Compound, Space group, System, Functional, α_HSE06(532 nm) [per μm], Electronic contribution to the relative permittivity from HSE06 bands at the independent-particle level, Abbe value based on the HSE06 electronic structure
Te₃SeO₈, P1̄, wavelength: 532, HSE06 with independent particles, 0, 4.45, 22.2